First-principles data

With HSE06@PBE, we obtain for trigonal Al₃B₅N₆P₂ (P3m1) a calculated smallest direct gap of 0.556 eV.
With SCAN, we obtain for PbSi3C2Ge2 (P3m1) a density of states within about 0.2 eV of the Fermi energy of 0.158 states/eV per atom.
With GGA-PBEsol, we obtain for tetragonal LiSrGaP₂ (I4̄m2) an a of 3.891 Å, a unit cell dimension c of 12.70 Å, a calculated density of 3.907 g/cc, a mean nearest-neighbor separation of 2.602 Å, a minimum distance from Sr to its nearest neighbors of 3.232 Å and a first-shell Sr bond distance (max.) of 3.232 Å.
With PBE+U, we obtain for orthorhombic LaFeTlO₄ (Cmme) an a of 5.475 Å, a lattice constant b of 5.490 Å and a unit cell dimension c of 13.21 Å.
With revPBE, we obtain for monoclinic YGaAl₄N₆ (Cm) (in the unit cell of ScGaAl₄N₆) (remark: doubtful) a m_h* (harmonic average over directions) of 2.574 m₀.
With r²SCAN, we obtain for a two-dimensional crystal of Ge₂PBr (isotropic in-plane strain of -1.2%) a calculated smallest direct gap of 1.562 eV.
Calculations on triclinic Sc₂GaAl₃N₆ (P1̄) with LAK (remark: doubtful: it includes the strain energy of another functional's geometry) yield a formation enthalpy of -1.28 eV atom⁻¹.
Calculations on tetragonal ZrTi₃O₈ (P4̄m2) with r²SCAN (remark: doubtful) yield a m_h* (harmonic average over directions) of 1.869 m₀.
With GGA-PBEsol, we obtain for AgMgHBr2 (P2/m) a calculated density of 4.760 g/cc, a mean nearest-neighbor separation of 2.385 Å, an a of 3.669 Å, a lattice constant b of 3.815 Å, a unit cell dimension c of 7.502 Å and an interaxial angle β in the conventional cell of 103.3 deg.
With GGA-PBEsol, we obtain for orthorhombic TaRuSi (Ima2) (+2% isotropic strain within the (001) plane) a calculated bandgap energy of 0.00 eV. Measurements on unstrained TaRuSi (oI36, Ima2) find a band gap of 0 eV (a metal, no gap).
With GGA-PBE, we obtain for MnAu (Pm-3m) (-0.5% uniaxial strain along [001]) a net magnetic moment μ of 0.00 μ_B/atom.
With B3LYP, we obtain for rhombohedral Pb₂SnTiO₆ (R3m) a calculated bandgap energy of 4.16 eV.